Simulation summary

CaNiC2 (space group Amm2) by PET-OMAD-S (machine-learned potential) -> bulk modulus 123 GPa
monoclinic Cs2HOCl (space group P21/m) by r2SCAN -> min. optical phonon freq. at Γ (imag. as negative) 30.05 1/cm, ⟨ε_∞⟩ 2.478, n_avg (long-wavelength limit, mean over directions) 1.574
monoclinic CuV2Te4 (space group C2/m) by HSE06 -> formation enthalpy -0.55 eV/atom
orthorhombic W2CuRuIr2Rh2 (space group C222) by r2SCAN -> mean bond length at the Ru site for 12-fold coordination 2.707 Å